DFT results

Compound & Symmetry & Case & Functional & Calculated band gap [eV] & measured \\
\hline
Ba2Mg4Cu2ZnCd & #99 & - & DFT-PBEsol & 0.0 & - \\
ScGe2BiTe5 & #156 & - & B1WC & 1.2 & - \\
potassium rubidium uranium oxide KRbU2O6 & #225 & - & DFT-PBEsol & 0.3 & - \\
Mg2PbSe2Te & Cmc21 & - & DFT-PBEsol & 1.6 & - \\
Hf2Zr2Se7Te & #8 & uniaxially strained by +2% along [001] & HSE12s & 0.4 & - \\
strontium oxide SrO & #194 & (11-20)-plane biaxial strain: -2% & DFT-HSE06 & 4.5 & unstrained SrO (Fm-3m): band gap 5.77 eV \\
Na2AlH5 & P4/mmm & - & EV93 & 2.8 & - \\
aluminum telluride Al2Te3 & #44 & - & DFT-HSE06 & 1.8 & Al2Te3 (phase not stated): band gap 2.4 eV \\
GaAl4P4As & #160 & - & DFT-HSE06 & 2.1 & - \\
Na2BaSiSe4 & #121 & - & HSE12s & 3.2 & - \\
AsF3 & #173 & at a pressure of 4 GPa & HSE12 & 7.3 & - \\
intermetallic Sc5Co & #12 & (001)-plane biaxial strain: +1% & vdW-DF & 0.0 & - \\
CCl2F3I & #64 & uniaxially strained by -1.2% along [001] & SOGGA11-X & 5.4 & - \\
silver gold mercury oxide Ag3AuHg2O8 & #2 & uniaxially strained by -2% along [100] & DFT-HSE06 & 1.9 & - \\
intermetallic Nb2Rh & #69 & - & rev-vdW-DF2 & 0.0 & - \\
Ga2Al4P3Sb3 & #115 & ordered, space group P-4m2, 44% unlike pairs & DFT-PBEsol & 0.4 & - \\